First-principles data

Sc4In2O9 (P-3c1)
functional: r2SCAN
effective mass of electrons: 0.54 m_0